Calculated properties

Q: What does r²SCAN give for FeCo in Pm-3m, #221?
A: The magnetic moment per atom is 2.38 Bohr magnetons per atom.
Experiment gives it a saturation moment per atom of 2.5 μB (ordered CsCl type, 298 K, atomically ordered, approximate value).

Task: estimate the GGA-PBE result for NaCl-type SnSe.
Answer: lattice parameter a 6.053 Å, mass density 5.922 g/cm^3, average nearest-neighbor distance ⟨d_NN⟩ 3.026 Å and average distance from Se to its 6 nearest neighbors 3.026 Å
Experimentally, it has a = 6.02 Å (halite, 298 K). Experimentally, SnSe (orthorhombic distorted rock salt, Pnma) has a density of 6.18 g/cm³ (300 K).

Task: estimate the r²SCAN result for the (010) surface of Ti2HfCN2 in Imm2, #44 (8.7 Å film).
Answer: workfunction 2.91 eV

Task: estimate the MACE-MPA-0 (machine-learned potential) result for strontium replacing sodium in NaBaPdH3 in P63/mmc, #194 (1 in 6).
Answer: substitutional energy -0.80 eV

Q: What does GGA-PBE give for Se substituting for I in a sheet of HfNI (1 in 8) (remark: doubtful)?
A: The workfunction is 5.08 eV.

Q: What does MACE-MPA-0 (machine-learned potential) give for MgZnSnO4 in Imma, #74?
A: The B_0 is 151 GPa.

Q: What does DFT-LDA give for the (11-20) surface of ordered AlAs0.5Sb0.5 in R3m, #160 (6.3 Å film)?
A: The computed bandgap energy is 0.00 eV.

Task: estimate the GGA-PBEsol result for the (111) surface of ordered Mg0.75Cd0.25 in Pm-3m, #221 (5.1 Å film).
Answer: average nearest-neighbor distance ⟨d_NN⟩ 3.104 Å, extent of the slab's atomic coordinates along the surface normal 2.683 Å and minimum interatomic distance 3.101 Å

Q: What does SevenNet-l3i5 (machine-learned potential) give for ZrSiN2F2 in Fdd2, #43?
A: The volume per atom is 12.3 A^3/atom.

Q: What does GGA-PBE give for a thin (010)-oriented layer of Ga2Se3 (about 12 Å thick)?
A: The conduction band minimum below the vacuum level is 4.15 eV.

Q: What does MACE-MPA-0 (machine-learned potential) give for the (110) surface of Nb2RhGa in Pmmm, #47 (11.6 Å film)?
A: The γ_surf is 1.78 J/m^2.

Q: What does PBE0@PBE give for a sheet of BiSbSTe2 in C2/m (1 layer)?
A: The E_vac − E_VBM is 5.64 eV.

Task: estimate the r²SCAN result for Hf3VO8 in C222, #21 (remark: doubtful).
Answer: DOS near E_F (about ±0.4 eV) 0.280 states/eV per atom and degree of spin polarisation around E_F 100 %

Task: estimate the GGA-PBE result for a (111) film of Be2B (about 11 Å thick, with Mn for the outermost Be).
Answer: magnetic moment per atom 0.49 Bohr magnetons per atom

Task: estimate the GGA-PBEsol result for CuAl4 in Immm.
Answer: DOS near E_F (about ±0.2 eV) 0.401 states/eV per atom

Task: estimate the GGA-PBE result for the (10-10) surface of hexagonal FeTe (7.1 Å film).
Answer: computed bandgap energy 0.00 eV

Q: What does r²SCAN give for the (11-20) surface of Li4CdP2 in R-3m, #166 (8.7 Å film) (remark: doubtful: it includes the strain energy of another functional's geometry)?
A: The γ_surf is 0.54 J/m^2.

Task: estimate the DFT-LDA result for the neutral oxygen vacancy (next to 2 Nb and 1 Zr) in HfZrNb2O8 in Pm, #6 (24-atom cell).
Answer: DOS near E_F (about ±0.4 eV) 0.418 states/eV per atom

Q: What does DFT-LDA give for the (101) surface of CsMn2P2 in I4/mmm (10.9 Å film)?
A: The DOS near E_F (about ±0.2 eV) is 0.664 states/eV per atom, the degree of spin polarisation around E_F is -39.49 % and the maximum atom-resolved spin moment is 2.921 μB.

Q: What does r²SCAN give for the (010) surface of AlNbO4 in Pbcn, #60 (11.3 Å film)?
A: The γ_surf is 1.21 J/m^2.

Q: What does PET-OMAD-S (machine-learned potential) give for V2HfTa2C5 in Immm, #71?
A: The B_0 is 280 GPa.

Q: What does HSE03 give for bromine replacing sulfur (6-fold site) in a sheet of GeBi2S2Te2 (1 in 8) (remark: doubtful: the step to a band edge, which was taken from another method's bands, may not hold here)?
A: The computed HOMO-LUMO gap is 0.000 eV.

Task: estimate the r²SCAN result for a neutral aluminum-on-palladium antisite defect in delta-Pd2Al3 (30-atom cell).
Answer: DOS near E_F (about ±0.4 eV) 0.201 states/eV per atom

Q: What does RPBE give for O substituting for N (site 2 of 4) in Si2GeN4 in P21/m (1 in 16) (remark: doubtful: it includes the strain energy of another functional's geometry)?
A: The substitutional energy is -0.02 eV.